Simulation summary

1. tetragonal Fe3Co4Ni5 (P4/mmm): MACE-MPA-0 (machine-learned potential) (remark: without LO-TO splitting) highest-frequency Γ mode without LO–TO splitting 258 cm-1
2. hexagonal TiMoN2 (P63/mmc), +0.75% shear deformation between [1-100] and [0001]: LAK DOS within ~0.2 eV of EF 0.421 states/eV per atom
3. tetragonal NiPd2Fe (P4/mmm), +2% (001) biaxial strain: PBEsol+DMFT largest long-lived d-shell local moment in the paramagnetic state 2.907 μ_B, maximum short-time (τ = 0) d-shell moment 3.029 μ_B
4. tetragonal LiPtPd2 (P4/mmm): hybrid DFT (HSE06) DOS within ~0.2 eV of EF 0.602 states/eV per atom, average electron speed at the Fermi level 4.597 10⁵ m/s, G_VRH 48.96 GPa, E_VRH 132.0 GPa, stiffness matrix element C11 190.5 GPa, stiffness matrix element C12 93.01 GPa
5. rhombohedral MgZnPbCrO6 (R3): DFT (r2SCAN) (remark: doubtful) effective mass of electrons 2.21 m0
6. tetragonal ScIrCoB2 (I-4m2): MACE-MPA-0 (machine-learned potential) (remark: without LO-TO splitting) highest-frequency Γ mode without LO–TO splitting 494 cm-1
7. Au3In2 (Fddd): DFT (PBEsol) (remark: doubtful: it relaxed to a cell whose proportions differ from the given one's by over 8%) computed bandgap 0.00 eV
8. Ag2SnSiTe4 (C2): hybrid DFT (HSE06) (remark: doubtful: it includes the strain energy of another functional's geometry) configurational energy (Fmm2 ordering taken as zero) 53.95 meV/atom